We ran r2SCAN+rVV10 on the band of the O-H stretch of weakly hydrogen-bonded OH bonded to Si (one mode per cell) at the reacting site before the step O-Hf(C5H5)(NMe2)(OH)* + H2O → O-Hf(C5H5)(OH)2* + HNMe2 (earlier: HfCp(NMe2)3 binds at O-H and loses NMe2 as HNMe2, then H2O replaces the grafted group's NMe2 with OH, releasing HNMe2) on SiO2(101) (α-cristobalite, 4.9 single silanols/nm²) (1.6 nm² cell) (remark: such values missed their lab check in r2SCAN+rVV10) and found that its ν̃_harm is 3675 cm-1 and its harmonic band position after H → D exchange is 2678 cm-1.
When a Si-site vacancy close to the SiO2/Si0.25Ge0.75(001) interface with relaxed Si0.25Ge0.75 (1.0 Å into the Si0.25Ge0.75 from interface 1, at a site bonded to 1 Ge + 1 O + 2 Si) is calculated with HISS (remark: one site in one model; a nearby site is lower; a lower state of another sort isn't counted; includes a wider rearrangement of the stack; its rebonding leaves an atom further out short of a bond; the same calculation in HSE06 missed its lab check), the spacing of the (q/q−1) and (q+1/q) charge transition levels, U_eff = ε(q/q−1) − ε(q+1/q), at q = +1 is 0.50 eV and the spacing of the (q/q−1) and (q+1/q) charge transition levels, U_eff = ε(q/q−1) − ε(q+1/q), at q = 0 is 0.34 eV.
When the surface formed by adsorbing HCl on bare rutile GeO2(110) at an areal density of 1.9 nm⁻² (1.07 nm² cell) is calculated with rev-vdW-DF2//r2SCAN+rVV10 (remark: sensitive to the slab's thickness), the vacuum level offset between the modified and unmodified surfaces (modified minus unmodified), referenced to the bulk-like region of the slab is -0.20 eV.
We ran r²SCAN on Y on Zr's site next to interstitial H in monoclinic ZrO2 (P21/c) (charge 0) (remark: such values missed their lab check) and found that its initial-state chemical shift of the oxygen 1s binding energy, referenced to the perfect lattice, for the atom with the higher value of 2 distinct kinds lying 3.1 Å from the centre of the defect is 0.05 eV, its initial-state ΔBE(O 1s) vs. defect-free crystal (single atom at r = 3.2 Å from defect center) is 0.11 eV, its initial-state ΔBE(O 1s) vs. defect-free crystal (single atom at r = 3.3 Å from defect center) is -0.20 eV, its initial-state ΔBE(O 1s) vs. defect-free crystal (single atom at r = 3.5 Å from defect center) is -0.09 eV, its initial-state ΔBE(O 1s) vs. defect-free crystal (single atom at r = 3.6 Å from defect center) is -0.02 eV and its initial-state ΔBE(O 1s) vs. defect-free crystal (single atom at r = 4.7 Å from defect center) is 0.15 eV.
We ran r²SCAN on Fe on C's site in TiC (Fm-3m) (rich limits set by the pure elements or spontaneous vacancies, ignoring other compounds) (remark: not checked against measurements) and found that its dissolution energy of Fe from bulk Fe (Ti-rich) is 4.28 eV and its dissolution energy of Fe from bulk Fe (C-rich) is 5.08 eV.
When Fe_Ga–B_Ga in wurtzite GaN (P63mc) (charge +1, spin 3, about C1 symmetry, nucleus: Ga with 4 N at 1.93 to 1.95 Å, 3.16 Å from the atom with the most spin) is calculated with HSE (remark: a state with opposed spins is lower; not HSE06's ground state), the ⁶⁹Ga quadrupole coupling constant is 11.5 MHz, the asymmetry parameter of the electric-field-gradient (EFG) tensor is 0.29, the net spin within the atom's Voronoi cell is 0.005 electrons, the N_s↑ − N_s↓ in the atom's PAW sphere is -0.004 electrons, the p contribution to the site's PAW-sphere spin magnetisation is -0.005 electrons and the d-orbital spin population in the atom's PAW sphere is 0.012 electrons.
When the etch step SOCl2(g) → Cl (on 2 Ga) + SOCl (on 1 Ga and 1 O) (SOCl2 breaking its S-Cl bond) on β-Ga2O3(010) (clean surface) (1.37 nm² cell) is calculated with HSE06-D3(BJ)//r2SCAN+rVV10 (remark: the surface is metastable, as it has a lower form), the theoretical pre-reaction bandgap of the thin slab with surface states is 3.06 eV, the vacuum-referenced highest occupied eigenvalue of the slab prior to the step is -7.21 eV, the lowest unoccupied orbital energy of the initial slab on the absolute vacuum scale is -4.16 eV, the theoretical electronic gap of the thin slab model at the TS geometry, counting surface states is 1.86 eV and the theoretical HOMO–LUMO gap of the thin slab with the reaction products adsorbed, including surface states is 3.11 eV.
When Ti_Al–Ge_Al in 2H-AlN (in its lowest form at each charge) is calculated with HSE (remark: not checked against measurements), the variation in defect formation energy with Fermi level at the top of the valence band, charge state +1, isotropic volume change of -1.5% is 106 meV, the variation in defect formation energy with Fermi level at the top of the valence band, charge state +1, isotropic volume change of +1.5% is -102 meV, the formation enthalpy change of the defect in charge state +1 with -2% equibiaxial strain in the (001) plane, Fermi energy at the valence-band edge is 97 meV, the formation enthalpy change of the defect in charge state +1 with +2% equibiaxial strain in the (001) plane, Fermi energy at the valence-band edge is -95 meV, the formation enthalpy change of the defect in charge state +1 with uniaxial loading along [100] to -1% strain, preferred orientation, Fermi energy at the valence-band edge is 5 meV and the formation enthalpy change of the defect in charge state +1 with uniaxial loading along [100] to +1% strain, preferred orientation, Fermi energy at the valence-band edge is -27 meV.